First-principles data

Compound & Symmetry & Case & Method & Remark & Result \\
\hline
Pb2SSe & R-3m & Cl substituting for S, 1 in 7 & LAK & doubtful: it includes the strain energy of another functional's geometry & ΔE$_{sub}$ -0.25 eV \\
AlCu(001) & Pmmn, #59 & t$_{film}$ = 15.5 Å & r²SCAN & - & workfunction 4.26 eV \\
Hf$_{2}$TaS$_{5}$Se & Cm, #8 & ultrathin sheet, 2 layers thick & r²SCAN & doubtful & workfunction 5.16 eV \\
HfSeTe & - & ultrathin sheet & PBE & - & lattice parameter a 3.869 Å; thickness excluding van der Waals radii 3.334 Å \\
ZnZrO$_{3}$(11-20) & R3c, #161 & t$_{film}$ = 5.3 Å & PBEsol & - & IP 6.64 eV \\
ordered Sr$_{0.5}$Ca$_{0.5}$O(11-20) & P-6m2, #187 & t$_{film}$ = 6.8 Å & HSE06+D3(BJ) & - & IP 2.95 eV \\
Ru$_{2}$PtNi$_{2}$Al$_{5}$ & P4/mmm, #123 & - & PBEsol & - & elastic constant C$_{33}$ 318.6 GPa; elastic constant C$_{44}$ 108.6 GPa; Poisson's ratio (Hill) 0.300; polycrystalline P-wave velocity 6.121 km s⁻¹; S-wave velocity of the polycrystalline material 3.273 km s⁻¹; Θ$_{D}$ (elastic) 464.5 K \\
ZnAl$_{3}$C$_{3}$ & R3m, #160 & neutral carbon vacancy (next to 3 Al and 3 Zn), pure-element reservoirs, 28-atom supercell & PBEsol & - & formation enthalpy -1.41 eV \\
TaCu & R-3m, #166 & - & WC & doubtful: it includes the strain energy of another functional's geometry & enthalpy of formation 0.30 eV/atom \\
ScAlO$_{3}$(11-20) & R3c, #161 & t$_{film}$ = 5.1 Å & r2SCAN+D3(BJ) & - & IP 6.72 eV \\
MgSiO$_{3}$(100) & C2/m, #12 & t$_{film}$ = 20.7 Å & rigid-ion Morse (force field) & - & surface energy per unit area 1.23 J/m2 \\
cubic K2PtBr6 & Fm-3m & (111) surface, 11.5 Å film & PBE & - & electron affinity 4.89 eV \\